Computed values

| Formula | Space group | System | Theory | Remark | Result |
|---|---|---|---|---|---|
| carbon | Fd-3m, No. 227 | substitutional palladium impurity (Pd_C), energetically preferred configuration in each charge state | DD-r²SCAN | - | minimum principal component of the elastic dipole tensor, charge state +1, Fermi level at the valence band maximum (positive for expansion) 30.6 eV; elastic dipole P_mid (intermediate eigenvalue, positive for outward expansion of the crystal), charge +1, E_F = VBM 30.6 eV; highest principal component of the elastic dipole tensor, P_max (charge state +1, Fermi level at the valence band maximum, positive for expansion of the host) 45.6 eV |
| bixbyite scandium oxide | - | interstitial argon atom (Ar_i) | DD-RSH-CAM | the carriers may be the host's own; a lower state may be missing; the guest may have taken a host atom's site; this method missed its lab check | highest stable charge state 2 e |
| interstitial O hopping along the (111) twin boundary in MnP-type NiSi | - | - | PBEsol | not checked against measurements; some host atoms leave their sites in the lowest form | minimum migration barrier over directions, relative to the bulk value 1.13 eV; migration barrier in the easiest direction minus the bulk's, plus the segregation energy -0.54 eV |
| gas-phase ion-pair formation e⁻ + TaCl2(NMe2) → TaCl2⁻ + NMe2⁺ (rearranged) + e⁻ | - | - | r²SCAN-D4//ωB97X-D3(BJ) | not checked against measurements; a ground state's spin is unsure | thermodynamic threshold (T = 0 K) 8.70 eV |